Compound & Symmetry & Theory & Density of states within about 0.2 eV of the Fermi level [states/eV per atom] \\
\hline
Pt$_{2}$Pd$_{3}$Ge$_{2}$Sn$_{3}$ & P3m1 & PBEsol & 0.460 \\